Computed values

Crystal & Symmetry & Case & Theory & Density of states N(E) averaged over approximately E$_F$ ± 0.4 eV [states/eV per atom] \\
\hline
Au6 Cu1 In3 & R$\bar{3}$ & Ga$_\text{Au}$ (next to 5 Au, 1 Cu and 5 In), 1 in 24 & HSE06 & 0.262 \\